First-principles data

Q: What does PBEsol ΔSCF on r²SCAN+rVV10 geometries give for a surface Ru atom (bonded to 9 Ru, and to C of the adsorbate; level with the adsorbate-free surface's top heavy atom; one of 2 alike) beside intact adsorbed C2H2 on clean Ru(0001) surface (0.99 nm⁻² coverage)?
A: The Ru 3d5/2 core-level binding energy relative to E$_{F}$ (calibrated against one experimental peak) is 279.76 eV and the Ru 3d5/2 BE shift from the substrate signal is -0.23 eV.

Q: What does PBEsol ΔSCF on r²SCAN+rVV10 geometries give for a surface Ru atom (bonded to 6 Al and 4 Ru, and to Sn of the adsorbate; level with the adsorbate-free surface's top heavy atom) beside reacted Sn(NMe2)4 (split into C6H18N3Sn (on Al and Ru) and C2H6N (on Al and Ru)) on bare RuAl(110) (coverage 1.00 per nm²) (remark: its lab check passed, but had no case like this; its calibration, in a metal, may not carry over; other products may be lower)?
A: The Ru 3d5/2 core-level binding energy relative to E$_{F}$ (calibrated against one experimental peak) is 278.79 eV.